Crystal & System & Method & Remark & kL (300 K, defect conc. 1e21 cm⁻³) [W/(m·K)] \\
\hline
4H-CSi & Ta-on-C substitution (TaC), 4H polytype, quasi-cubic (k) C site, charge +3, Ta relaxed off the site, like an interstitial beside a vacancy, no free-carrier scattering, averaged over directions & r2SCAN + T-matrix and Boltzmann transport & this method missed its lab check on dopants that give free carriers; the defect's scattering is probably a little low; rough, as it's largely extrapolated to long waves & 28.9 \\